DFT results

V3AlC (vanadium aluminum carbide) (Cmcm, orthorhombic) was studied in DFT (r2SCAN), where its ΔHf equals -0.43 eV per atom.

Within DFT (r2SCAN), cubic triniobium tin is found to have a 4d-projected local density of states at the Fermi level per eV per niobium atom of 1.56, a 5s-projected local density of states at the Fermi level per eV per tin atom of 0.034 and a 5p-projected local density of states at the Fermi level per eV per tin atom of 0.36.